crystal & symmetry & system & functional & remark & result \\
\hline
amorphous In-Ga-Zn oxide (In:Ga:Zn = 1:3:6) & - & O atom (bonded to 4 Zn; to 3 Zn without the defect; 3.11 Å from the defect) at an O vacancy holding two H (charge 0; as two H on metals; the missing O was bonded to 1 Ga and 3 Zn; nearest metals Zn at 2.0 Å, Zn at 2.1 Å, Ga at 2.6 Å, Zn at 2.8 Å and Zn at 3.3 Å) & DFT-r2SCAN & not checked against measurements; a learned potential made the glass; with the core hole its sign may differ & initial-state O 1s binding-energy shift (relative to its element's mean in the defect-free film) -0.22 eV; initial-state O 1s binding-energy shift (relative to the same atom without the defect) 0.10 eV \\
transfer of the cyclo[C(CH$_{2}$CH$_{2}$)CHCHCHCHCH] ligand from Ru(cyclo[C(CH$_{2}$CH$_{2}$)CHCHCHCHCH])(chd)* to the Ru(10$\bar{1}$5) surface, leaving Ru(chd)* & - & chd: 1,3-cyclohexadiene & optB88-vdW//rev-vdW-DF2 & the same calculation in rev-vdW-DF2 missed its lab check; a bond is so stretched that an adsorbate may be little more than its pieces; no saddle, and the path may rise further; the top lies below the separated reactants or products & energy of the proposed path's top above the adsorbed reactant -0.02 eV \\
3R-MoS2 & R3m & Y on Mo's site & r²SCAN+rVV10 with HSE06 band edges + a hydrogenic model with r²SCAN's band mass & the carriers may be the host's own; less sure for a partly filled d or f shell; this method missed its lab check & transition level above valence band (0/-1) 0.08 eV; transition level below conduction band (0/-1) 1.34 eV \\
wurtzite AlN & - & La-on-Al substitution (La$_\text{Al}$), neutral, averaged over directions & r²SCAN + T-matrix and Boltzmann transport & this method missed its lab check & lattice thermal conductivity at 300 K (1e17 defects/cm³) 340 W/(m K); lattice thermal conductivity at 300 K (1e18 defects/cm³) 318 W/(m K); lattice thermal conductivity at 300 K (1e19 defects/cm³) 243 W/(m K); lattice thermal conductivity at 300 K (1e20 defects/cm³) 107 W/(m K); lattice thermal conductivity at 300 K (1e21 defects/cm³) 27.6 W/(m K) \\
Mo & Im-3m & Ru on Mo's site at the 1/2⟨111⟩ screw dislocation, Burgers vector 1/2⟨111⟩, line along ⟨111⟩, one defect per 8.1 Å of line & DFT-PBEsol & - & distance from Ru to its nearest atom (in the bulk) 2.72 Å; Löwdin charge of Ru (in the bulk) 0.14 e \\
bare Pnma-NiSi(010) (shortest cell edge along b) & - & C atom (in C2H6Al; bonded to 2 H and Al, and to Si of the surface) of reacted AlMe3 (split into C2H6Al (on Ni and Si) and CH3 (on Si)), coverage 0.89 per nm² & r²SCAN on r²SCAN+rVV10 geometries & the thin slab distorts; the surface is metastable, as it has a lower form; other products may be lower & Bader charge of C (ground state) -1.40 e; Bader charge of C (with the core hole, counting its charge) -1.71 e; adsorbate's gain of Bader electrons with the core hole (which overstates the charge transfer) 0.53 \\
free pair of neutral phosphorus and gold atoms & - & lowest electronic state found, the interaction energy over the bare nuclei's repulsion & scalar-relativistic r²SCAN & not checked against measurements & screening function (0.6 Å apart) 0.0329; screening function (0.7 Å apart) 0.0228; screening function (0.8 Å apart) 0.0161; screening function (0.9 Å apart) 0.0111; screening function (1 Å apart) 0.00762; screening function (1.1 Å apart) 0.00516 \\
hydroxylated α-Al2O3(0001), with 15.3 bridging OH per nm² & - & C atom (in C3H9Al, which has no bond to the surface; bonded to 3 H and Al; one of 3 alike) of the adsorbed product of the step O-SiMe3* + Al2Me6 → O-Al2Me5* + SiMe4 (earlier: SiMe3(NMe2) binds at O-H and loses NMe2 as HNMe2), coverage 0.73 per nm² & r²SCAN+rVV10 & the product may have lower forms & shortest bond length C-H 1.09 Å; longest bond length C-H 1.10 Å; bond length C-Al 1.97 Å; height above the adsorbate-free surface's top heavy atom 3.1 Å \\
SiF$_{3}$(ads) on Mo$_{3}$Si(110) with Si termination & - & - & rev-vdW-DF2 & - & shortest bond from adsorbate Si to surface Mo 2.54 Å; F-Si bond length within the adsorbate 1.62 Å \\
clean ($\bar{1}$11) face of HfO$_{2}$ in the monoclinic phase & - & C atom (in C2H6N; bonded to 3 H and N; one of 2 alike) of the adsorbed product of the step HfCp(NMe2)3 → Hf(C5H5)(NMe2)2* + NMe2*, coverage 0.76 per nm² & r²SCAN ΔSCF on r²SCAN+rVV10 geometries & not checked against measurements; the product may have lower forms & core-level C 1s binding-energy shift (relative to C bonded to 3 H and N in gaseous HfCp(NMe2)3) -0.81 eV; initial-state part of the C 1s shift (relative to C bonded to 3 H and N in gaseous HfCp(NMe2)3) 0.16 eV; final-state (screening) part of the C 1s shift (relative to C bonded to 3 H and N in gaseous HfCp(NMe2)3) -0.97 eV \\
C-covered θ-CuAl$_{2}$(001) surface with Al termination (atomic C adlayer) & - & 1.46 nm² cell & optB88-vdW//rev-vdW-DF2 & not checked against measurements; lies above a mixture of thinner and denser layers in rev-vdW-DF2 & mean formation energy per adsorbate (2.7 per nm², against CH4(g) and H2(g)) 1.92 eV \\
hexagonal GaN & - & Cd-on-Ga substitution (Cd$_\text{Ga}$), charge -1, no free-carrier scattering, 1e20 defects/cm³, averaged over directions & r²SCAN + T-matrix and Boltzmann transport & this method missed its lab check on dopants that give free carriers; the defect's scattering is probably a little low & lattice thermal conductivity at 300 K (free paths limited by boundaries to 20 nm) 16.9 W/(m K); lattice thermal conductivity at 300 K (free paths limited by boundaries to 100 nm) 37.4 W/(m K); lattice thermal conductivity at 300 K (free paths limited by boundaries to 1000 nm) 69.2 W/(m K) \\
initially bare Ge(100), with buckled dimers (p(2×2)), after adsorbing 4.7 Cl per nm² & - & reaction 1/2 Cl2(g) → Cl(surface), 1.28 nm² cell & rev-vdW-DF2//r²SCAN+rVV10 & r2SCAN+rVV10 missed its lab check on metals & mean reaction energy (from zero up to this coverage) -1.98 eV; mean reaction energy (from 3.1 per nm² up to this coverage) -1.94 eV \\
non-crystalline In–Ga–Zn oxide with [In]:[Ga]:[Zn] = 10:1:1 & - & In atom (with a share of the trapped electrons; neighbours O at 2.14, 2.14, 2.15 and 2.16 Å; nearest metal In at 3.13 Å; 1.84 Å from the defect) at an O vacancy (charge 0; the missing O was bonded to 3 In; nearest metals In at 1.8 Å, In at 2.3 Å, In at 2.3 Å, In at 3.1 Å and In at 3.6 Å) & DFT-r2SCAN & a learned potential made the glass; it may ionize in a larger cell & gain of s electrons in the atom's sphere (relative to the same atom without the defect) 0.09 \\
non-crystalline In–Ga–Zn oxide with [In]:[Ga]:[Zn] = 1:3:2 & - & Zn atom (neighbours O at 1.96, 1.98 and 2.06 Å; H at 1.67 Å; nearest metal In at 2.92 Å; 1.67 Å from the defect) at interstitial H (charge -1; as H on metal; nearest metals Zn at 1.7 Å, In at 1.8 Å, Ga at 2.8 Å, In at 3.2 Å and Zn at 3.2 Å) & DFT-r2SCAN & not checked against measurements; a learned potential made the glass; the structure isn't a minimum in HSE06; usually not the lowest form at this charge; without the cell's charged background, about 0.2 eV higher per unit of positive charge; with the core hole its sign may differ & initial-state Zn 1s binding-energy shift (relative to its element's mean in the defect-free film) 0.50 eV; initial-state Zn 1s binding-energy shift (relative to the same atom without the defect) 0.67 eV \\
ionizing collision of an electron with a free AlH(SiH$_{3}$) molecule producing Al(SiH$_{3}$) + H⁺ + 2e & - & - & CCSD(T)//ωB97X-D3(BJ) & not checked against measurements & thermochemical threshold energy at 0 K 15.73 eV \\
borophosphosilicate glass with three B and two P to 14 Si (modelled as Si28B6P4O75) & - & reaction P-O + H2 → P-H + H-O of one molecule with one P-O bond, at one 1.56 Å bond picked as typical, with the attacked P bonded to 4 O, and the leaving O to 1 P and 1 Si at an angle of 143° to the bond & transition-state theory on r²SCAN+rVV10 & not checked against measurements; the glass is a bond-switching model; other bonds change too; the highest of 2 saddles; the H passes by way of another atom; a higher saddle may lie on the way; no tunnelling or back reaction & log10 of the prefactor in s⁻¹ (including the zero-point term, 25 °C) 13.1; log10 of the rate constant in s⁻¹ (once the molecule is beside the bond, 400 °C) -1.5; log10 of the rate per bond in s⁻¹ (in equilibrium with the gas at 1 bar, 400 °C) -10.1; log10 of the prefactor in s⁻¹ (including the zero-point term, 400 °C) 12.6; log10 of the rate constant in s⁻¹ (once the molecule is beside the bond, 900 °C) 4.3; log10 of the rate per bond in s⁻¹ (in equilibrium with the gas at 1 bar, 900 °C) -3.0 \\
amorphous SiO$_{2}$ with 4.1 OH/nm² & - & band of the Si-O stretch of OH bonded to Si (mixed with the motion of the slab's own bonds; the 3rd highest in wavenumber of 3 such; 2 modes per cell) at the reacting site after the step O-SiHCl2* + H2O → O-SiHCl(OH)* + HCl (earlier: SiHCl3 binds at O-H and loses Cl as HCl), 1.5 nm² cell & DFT-PBEsol & not checked against measurements; one small patch, and a learned potential made the glass; the product may have lower forms & infrared intensity (per cell, field normal to the surface) 48 km/mol \\
reaction SiH3Cl* → SiH3* + Cl* on Si-terminated C54-TiSi2(111) precovered with 10.3 Cl per nm² & - & 1.36 nm² cell & r²SCAN+rVV10//rev-vdW-DF2 & the same calculation in rev-vdW-DF2 missed its lab check on clean surfaces' barriers; the layer has a lower arrangement that the search missed; the barrier may be too high, as the path starts above the reactants' lowest state; the surface itself rearranges; counts from the reactant's rearranged layer; the top may be too high, as its layer is in a higher form than the reactant's; may include a further rebuilding of the surface & energy of the transition state relative to the gas-phase reactant 2.10 eV \\
amorphous In-Ga-Zn oxide (In:Ga:Zn = 2:1:1) & - & O atom (bonded to 2 In and 1 Ga at 1.82 to 2.12 Å), defect-free, quenched sample 7 & HSE06 on r²SCAN geometries & such values missed their lab check; a learned potential made the glass; the sign means little, as η is near 1 & quadrupole coupling C_Q of ¹⁷O -3.49 MHz \\
Sb on In's site beside a vacancy of Se in free-standing monolayer InSe & - & - & dielectric-dependent range-separated hybrid r²SCAN & such values missed their lab check & transition level above valence band (+2/+1) 0.77 eV; transition level below conduction band (+2/+1) 2.41 eV; transition level relative to the vacuum level (+2/+1) -6.18 eV; transition level above valence band (+1/0) 1.12 eV; transition level below conduction band (+1/0) 2.06 eV; transition level relative to the vacuum level (+1/0) -5.83 eV \\
c-In$_{2}$O$_{3}$ & - & Co-on-In substitution (Co$_\text{In}$), S6-symmetric In site, neutral & DFT-PBEsol & - & distance from Co to O (the 6 nearest O) 1.97 Å; stretching force constant between Co and O (the 6 nearest O) 3.0 eV/Å² \\
polar orthorhombic (Pca21) HfO$_{2}$ with Co on 6.25% of the cation sites and compensating vacancies on 3.12% of the O sites & - & stress-free, one quasi-random Hf30Co2O62 cell & DFT-PBEsol & not checked against measurements & mean optical permittivity 5.17 \\
Al$_{0.75}$Sc$_{0.25}$N (wurtzite, anion-site occupancy: C 2.08%, O 2.08%) & - & stress-free, one quasi-random Al36Sc12CN46O cell & DFT-HSE06 & - & static permittivity perpendicular to c (at fixed strain) 8.91; static permittivity along c (at fixed strain) 12.72 \\